Calculated properties

cubic GaP, V_P center, charge -2, spin 1/2, about C2 symmetry, nucleus: P with 4 Ga at 2.36 to 2.39 Å, 6.39 Å from the atom with the most spin, mean of 2 alike
functional: hybrid DFT (HSE06)
remark: this charge is never the stable one; the isotropic part lacks core polarization
principal ³¹P hyperfine value (smallest in size): 62.4 MHz
principal ³¹P hyperfine value (middle in size): 64.3 MHz
principal ³¹P hyperfine value (largest in size): 72.2 MHz